formula & case & method & remark & result \\
\hline
Mo at the symmetric [1-210] tilt grain boundary with (10-12) boundary plane in hcp Ru & area per solute atom of 0.69 nm² & RPBE & the same calculation in r2SCAN missed its lab check & energy change on moving the solute from a substitutional site in bulk Ru to the most stable segregation site -0.23 eV \\
bare RuAl(110) & surface Ru atom (bonded to 6 Al and 4 Ru, and to C and Ga of the adsorbate; 0.2 Å above the adsorbate-free surface's top heavy atom) beside intact adsorbed GaEt3, coverage 1.00 per nm² & r2SCAN ΔSCF on r2SCAN+rVV10 geometries & its lab check passed, but had no case like this; partly dissociated, with a bond stretched by over 18%; at best metastable, as a reacted form is lower & ΔBE(Ru 3d5/2) vs. the substrate peak 0.27 eV; initial-state term of ΔEB(Ru 3d5/2) relative to the substrate line 0.26 eV; Ru 3d5/2 XPS shift due to final-state effects, measured from the substrate's own peak 0.01 eV \\
single Pb atom on freestanding pristine monolayer 1T-PtSe2 & transition state for permeation through the layer & r2SCAN+rVV10 & - & atom–sheet distance, measured from the sheet's mid-plane 0.04 Å; Bader charge of Pb 0.89 e; Hirshfeld-partitioned spin magnetization on Pb 0.00 μB; N↑ − N↓ 0 μB; minimum Pb–Pt distance 2.60 Å; minimum Pb–Se distance 2.70 Å \\
pristine monolayer hexagonal BN (h-BN), free-standing, with a single iridium atom on it & transition state for permeation through the layer & r2SCAN+rVV10 & - & atom–sheet distance, measured from the sheet's mid-plane 0.05 Å; Bader charge of Ir 0.14 e; Hirshfeld-partitioned spin magnetization on Ir 0.47 μB; N↑ − N↓ 1 μB; minimum Ir–B distance 1.88 Å; minimum Ir–N distance 1.99 Å \\
P42/nmc-phase Hf0.5Zr0.5O2 whose cation sites are 12.5% Y and whose O sites are 3.12% vacant, the vacancies compensating the dopant & in-plane lattice fixed to the polar phase's (001) plane at 0% biaxial strain, most stable orientation of this phase, one Hf14Zr14Y4O62 special quasirandom structure & r2SCAN+rVV10 & not checked against measurements; the tetragonal cell is distorted, and is tetragonal only on average & average ion-clamped dielectric constant ε∞ 4.75 \\
gaseous NbCl2 & name: niobium dichloride & r2SCAN-D4//ωB97X-D3(BJ) & the doublet is spin-contaminated, so the true gap may differ much & ΔE_elec (doublet − quartet) 0.51 eV \\
S substituting for Mo in an isolated 2H-MoS2 monolayer biaxially stretched by 4% & - & r2SCAN+rVV10 & - & stable charge state at midgap Fermi level 0.00 e \\
t-KNbO3(001) (space group P4mm) between TiC(001) electrodes in short circuit & 16 cation planes thick, ending in NbO2 below and KO above, rock-salt TiC strained to fit the film, abrupt single-domain model, polarized toward the top interface & r2SCAN+rVV10 & not checked against measurements; the electrode is strained by up to 8.1%; sensitive to the k-mesh; carriers spilled into the film in r2SCAN+rVV10, so barriers and fields reflect a pinned band edge, not the interface & electric flux density at the center of the film 25.9 μC/cm² \\